Computed values

## cleavage of the Si–Si bond in the Si cluster model SiH₂(OH)-Si(OH)₃ by aqueous F⁻, extra explicit waters: 3, etchant: 1 M, mechanism: associative
PBE0-D3(BJ)/SMD//B3LYP-D4 results
remark: this method missed its lab check; the vibrations don't confirm a saddle
G_rel of the 1st TS (forming Si–F bond, 25 °C, zero at separated reactants): 31.7 kJ mol⁻¹

## SiHF(ads) → SiF(ads) + H(ads) on Si-terminated Mo₃Si(110)
r2SCAN+rVV10//rev-vdW-DF2 results
remark: not checked against measurements
reaction energy E_rxn, non-interacting separate adsorbates: 0.26 eV

## a-InGaZnO (In:Ga:Zn = 2:3:1), O atom (bonded to 2 In, 1 Ga and 1 Zn; 3.51 Å from the defect) at interstitial H (charge +1; as a hydroxyl; nearest metals Ga at 2.6 Å, Zn at 2.6 Å, Ga at 2.6 Å, Ga at 2.9 Å and Ga at 3.3 Å)
HSE06 on r2SCAN geometries results
remark: such values missed their lab check; a learned potential made the glass
C_Q (e²qQ/h) of ¹⁷O: -2.70 MHz

## Pca2₁ HfO₂, epitaxially strained to the (101) plane of the polar phase at -2% biaxial strain, in its own lowest-energy orientation
DFT (PBEsol) results
remark: not checked against measurements
shortest axis of the pseudocubic unit cell: 4.917 Å
intermediate pseudocubic lattice constant: 5.035 Å
long-axis lattice parameter of the pseudocubic cell: 5.227 Å